Simulation summary

According to r2SCAN, a Ga atom (bonded to 4 O; to 5 O without the defect; 2.03 Å from the defect) at an O vacancy (charge +2; the missing O was bonded to 1 In, 1 Ga and 1 Zn; nearest metals Zn at 1.7 Å, Ga at 2.0 Å, In at 2.3 Å, Ga at 2.6 Å and Ga at 2.8 Å) in a-InGaZnO (In:Ga:Zn = 1:3:2) (remark: not checked against measurements; a learned potential made the glass; without the cell's charged background, about 0.2 eV higher per unit of positive charge; with the core hole its sign may differ) has a Ga 1s XPS binding energy shift (initial-state approximation) referenced to the mean of all Ga sites in the defect-free film of 0.57 eV and a change in the atom's initial-state Ga 1s binding energy on introducing the defect of 0.65 eV.

According to PBEsol (partly with r2SCAN force constants) + T-matrix and Boltzmann transport, Mg on C's site in 4H-SiC (P63mc) (4H polytype, quasi-cubic (k) C site, charge +4, Mg relaxed off the site, like an interstitial beside a vacancy, no free-carrier scattering, 1e20 defects/cm³, averaged over directions) (remark: the same calculation in r2SCAN missed its lab check on dopants that give free carriers; the defect's scattering is probably a little low; from a small supercell, whose images affect the defect strongly; rough, as an atom is too loosely held to be harmonic) has a lattice thermal conductivity κL at 300 K including only the force-constant perturbation of the defect of 137 W/(m K).

At the PBE0-D3(BJ)//ωB97X-D3(BJ) level, the gas-phase ion-pair formation e⁻ + AsCl2(NHMe) → AsCl2⁻ + NHMe⁺ (rearranged) + e⁻ (remark: not checked against measurements; a ground state's spin is unsure) shows a thermodynamic threshold (T = 0 K) of 7.12 eV.

According to B3LYP-D4/C-PCM, acid hydrolysis of the Si–N bond in the silicon nitride cluster model Si(NH2)3-NHSiH3 by H3O⁺ in aqueous solution (3 additional explicit H₂O, etchant at 1 mol L⁻¹, associative reaction path) (remark: this method missed its lab check; probably overstates the barrier, as another protonated group would leave first; another path, with a much lower barrier, may be taken instead; ωB97M-V's Si-N barriers are far below those from measured etch rates) has a G(top) − G(bottom) at 25 °C for the two points that set the ωB97M-V barrier of 66.9 kJ mol⁻¹.